Computed values

Within r²SCAN+rVV10, BaLaAs2Se6 (P21/c) is found to have a principal component of the electric field gradient at the barium site of 6.24 ×10²¹ V/m², an EFG asymmetry (Ba) of 0.21, a Ba quadrupolar coupling constant CQ (absolute value) of 35.6 MHz, a max. NQR freq. (Ba) of 17.9 MHz, a principal component of the electric field gradient at the lanthanum site of -6.47 ×10²¹ V/m² and an EFG asymmetry (La) of 0.87.
Within DFT-r2SCAN, orthorhombic PuK3Si2O7 (Cmcm) is found to have a CBM effective mass of 1.30 m₀.